Formula; Space group; System; Method; Remark; Result; measured
Sr3Co2O6; R-3c; (01-12) surface; r²SCAN; may be polar; γ_surf 1.0 J/m^2; -
GaSnO3; P-31m; -; r²SCAN; -; "crystal density 5.34 g cm⁻³; decomposition energy (negative if stable) 147 meV per atom; cohesive energy (E_coh) 4.66 eV atom⁻¹"; -
MnTa4S8; P6_3/mmc; -; r²SCAN; -; "modulus of elasticity in shear 51 GPa; Young modulus 125 GPa"; -
ScCoAl; Cmcm; -; r²SCAN; -; calculated band gap 0.0 eV; -
cubic CaZrO3; Pm-3m; -; r2SCAN0; -; ΔH_f -3.5 eV atom⁻¹; CaZrO3 (Pnma): formation enthalpy -1765.2 kJ/mol (298 K)
NaAlP; P-3m1; (0001) surface; r²SCAN; -; γ_surf 0.1 J/m^2; -
Hf3GaC2; P63/mmc; -; r²SCAN; -; "crystal density 11.61 g cm⁻³; decomposition energy (negative if stable) -8 meV per atom; cohesive energy (E_coh) 7.15 eV atom⁻¹; total DOS at the Fermi energy 0.20 per eV per atom"; -
CuBe4Al; F-43m; -; r²SCAN; -; "crystal density 3.70 g cm⁻³; decomposition energy (negative if stable) 6 meV per atom; cohesive energy (E_coh) 3.87 eV atom⁻¹; total DOS at the Fermi energy 0.12 per eV per atom"; -